Simulation summary

When vacant O site near the boundary between non-crystalline La$_{2}$O$_{3}$ and non-crystalline SiO$_{2}$ (2.2 Å into the amorphous La2O3 from interface 2, at a site bonded to 4 La) is calculated with TASK (remark: one site in one model; a nearby site is lower; a lower state of another sort isn't counted; not converged with the cell's size; a lower structure may be missing; the same calculation in HSE06 missed its lab check), the Fermi level above the amorphous La$_{2}$O$_{3}$ VBM at which charge states +2 and +1 have equal formation energy is 3.49 eV.

When Ti in an interstitial position in ordered Ga$_{0.5}$Al$_{0.5}$Sb (P$\bar{4}$m2, #115) (an ordered alloy) is calculated with r2SCAN+rVV10 with HSE06 band edges (remark: a lower state may be missing; a charge may not be stable; such peaks were too low in GaN), the PL peak position for radiative electron capture by the +2 charge state is 0.85 eV.

We ran HSE06 on r2SCAN geometries on interstitial Co in amorphous Zr$_{2}$Al$_{2}$O$_{7}$ (Fermi level at mid-gap) (remark: not checked against measurements; a learned potential made the glass) and found that its charge state with the lowest formation energy is 2 e.

When C2* decomposition to 2 C* over iridium (100) is calculated with harmonic transition-state theory on rev-vdW-DF2 (remark: this method missed its lab check on barriers), the log10 of the forward rate coefficient in s⁻¹ at 200 °C is 1.0, the log10 of the forward rate coefficient in s⁻¹ at 300 °C is 3.2, the log10 of the forward rate coefficient in s⁻¹ at 400 °C is 4.6 and the log10 of the site-normalized backward rate constant in s⁻¹ at unit coverages, 300 °C is -8.1.

We ran DD-RSH-CAM on a Ti substitutional on Zn in ordered Mg$_{0.5}$Zn$_{0.5}$Se (P$\bar{4}$m2, #115) (an ordered alloy) (remark: this method missed its lab check on levels) and found that its emission FWHM at 300 K for hole capture in charge state 0 is 0.38 eV.

When one Zr atom on free-standing monolayer 1T-PtSe2 with one Pt vacancy is calculated with HSE06+rVV10 on r2SCAN+rVV10 geometries (remark: the same calculation in r2SCAN+rVV10 missed its lab check; may not be converged; the atom pulls one of the sheet's from its place), the E$_{TS}$ − E$_{free}$ atom for penetration through the sheet is -6.55 eV and the energy at the through-sheet saddle point with respect to an adatom on the defect-free sheet is -2.97 eV.

When a vanadium substitutional on Si in 3C-SiC (F$\bar{4}$3m, #216) (3C polytype, charge 0, spin 1/2, about D2d symmetry, nucleus: C with 4 Si at 1.88 to 1.89 Å, 4.76 Å from the atom with the most spin, mean of 8 alike) is calculated with HSE06 hybrid DFT, the isotropic HFCC for ¹³C is 1.02 MHz, the axial component b of the carbon-13 hyperfine tensor (A∥ = a + 2b) is 0.15 MHz and the site spin magnetisation (Voronoi-cell integration) is 0.000 electrons.

When P on Ge's site next to Sb on Ge's site in diamond-cubic Ge (Fd-3m) (at the measured lattice, charge 0, C3v symmetry) is calculated with RPBE, the average distance between the defect P and its 3 neighbouring Ge atoms in a supercell of 64 lattice sites sampled at a single k-point is 2.357 angstrom.

We ran optB88-vdW//rev-vdW-DF2 on adsorbed CNH$_{2}$ on θ-CuAl$_{2}$(101) with mixed Al/Cu termination (remark: the same calculation in rev-vdW-DF2 missed its lab check) and found that its energy of formation from CH$_{4}$(g), NH$_{3}$(g) and H$_{2}$(g) is 1.95 eV.

We ran r2SCAN on r2SCAN+rVV10 geometries on a free-standing (010) slab of polar orthorhombic (Pca21) ZrO$_{2}$ with 6 cation layers (polar axis c, 1×2 cell, bare) (remark: not checked against measurements; it may have no barrier to the lower form; only metastable) and found that its surface energy (mean of both faces) is 1.82 J m⁻², its ΔE$_{tot}$ w.r.t. the bulk P21/c phase is 559.0 meV per cation and its size of the vacuum-level shift from one face to the other is 0.72 eV.

When an O atom (bonded to 1 In and 2 Ga; 2.39 Å from the defect) at an O vacancy (charge 0; the missing O was bonded to 1 In and 2 Ga; nearest metals Ga at 1.5 Å, In at 1.8 Å, Ga at 2.3 Å, Ga at 3.2 Å and Ga at 3.4 Å) in amorphous In-Ga-O with In:Ga = 1:5 is calculated with r2SCAN meta-GGA (remark: not checked against measurements; a learned potential made the glass; with the core hole its sign may differ), the initial-state ΔBE(O 1s) vs. the O mean in the defect-free film is 0.25 eV and the initial-state chemical shift of the O 1s XPS binding energy from the same atom's defect-free value is 0.48 eV.

We ran PBEsol on r2SCAN geometries on amorphous TaC with one Ta atom replaced by Ga (mean over sites) (remark: not checked against measurements; a learned potential made the glass; some hops end in hardly any well; some hops differ from the host atom's; other atoms move most in some hops; some hops don't start from their lowest state; only 2 sites gave a value; sites were chosen for an easy hop of the host's atom) and found that its vacancy-hop activation energy relative to Ta self-diffusion (migration barrier difference minus binding energy) is -1.81 eV.